Simulation summary

Task: estimate the PET-OMat-S+D3(BJ) (machine-learned potential) result for Ga2TeSe [P3m1].
Answer: formation energy -0.41 eV per atom

Q: What does LAK give for Pb₃GeO [Pm3̄m]?
A: The formation energy is -0.21 eV per atom.

Task: estimate the rVV10 result for ordered GaAsSe₁.₅Te₁.₅ [P2/m].
Answer: formation energy -0.13 eV per atom

Task: estimate the r2SCAN result for Mo₃Zn [Pm3̄n].
Answer: formation energy 0.03 eV per atom

Q: What does HSE06 give for CaPbAg₄Ge₂S₈ [P222]?
A: The formation energy is -0.57 eV per atom.

Task: estimate the RPA@r²SCAN result for W2NiAl3 [R-3m].
Answer: formation energy -0.23 eV per atom

Q: What does HSE06 give for Hf7Ga2O6 [C2/m] (remark: doubtful: it includes the strain energy of another functional's geometry)?
A: The formation energy is -2.24 eV per atom.

Task: estimate the r2SCAN result for GeSi₂C₃ [P3m1] (remark: doubtful: it includes the strain energy of another functional's geometry).
Answer: formation energy 0.60 eV per atom

Task: estimate the PBEsol result for Cd₇O₃Te₄ [R3m].
Answer: formation energy -0.43 eV per atom

Q: What does LDA give for KSrGeO₃F [P6̄m2] (remark: doubtful: it includes the strain energy of another functional's geometry)?
A: The formation energy is -2.35 eV per atom.

Task: estimate the mBEEF result for K₂NaFeBr₆ [Fm3̄m] (remark: not the ground state).
Answer: formation energy -1.45 eV per atom

Task: estimate the RPA@r²SCAN result for MgZn₂SSe₂ [P3m1].
Answer: formation energy -0.97 eV per atom

Q: What does SevenNet-0 (machine-learned potential) give for MgTi₃Ir₄ [R3̄m]?
A: The formation energy is -0.81 eV per atom.

Q: What does LDA give for Na2BaNb2O7 [I4/mmm]?
A: The formation energy is -3.01 eV per atom.

Q: What does r2SCAN give for AlB₂N₂P [Imm2]?
A: The formation energy is -0.66 eV per atom.

Task: estimate the SevenNet-l3i5+D3(BJ) (machine-learned potential) result for ordered Cd₂Ge₀.₅Si₀.₅O₄ [P2/m].
Answer: formation energy -1.54 eV per atom

Task: estimate the RPA@r²SCAN result for ZnSnO₃ [R3̄c].
Answer: formation energy -1.80 eV per atom

Q: What does PET-OMat-S (machine-learned potential) give for Sc₄TiSe₃ [Cmmm] (remark: not the ground state)?
A: The formation energy is -0.91 eV per atom.

Q: What does r²SCAN+rVV10 give for GeTeSe [P3̄m1]?
A: The formation energy is -0.02 eV per atom.

Task: estimate the HSE06 result for KGaC2O6 [R-3] (remark: doubtful: it includes the strain energy of another functional's geometry).
Answer: formation energy -1.72 eV per atom

Task: estimate the SG4 result for Sn3S5Te [P31m] (remark: doubtful: it includes the strain energy of another functional's geometry).
Answer: formation energy -0.35 eV per atom

Q: What does LDA give for MoCoPt2 [P4/mmm] (remark: doubtful: it includes the strain energy of another functional's geometry)?
A: The formation energy is -0.11 eV per atom.

Task: estimate the RPA@PBEsol result for PdNi₃ [C2/m] (spin-polarized, FM) (remark: doubtful: it includes the strain energy of another functional's geometry).
Answer: formation energy 0.01 eV per atom

Task: estimate the PET-OMat-S (machine-learned potential) result for Co₃Cu₄ [R3m].
Answer: formation energy 0.08 eV per atom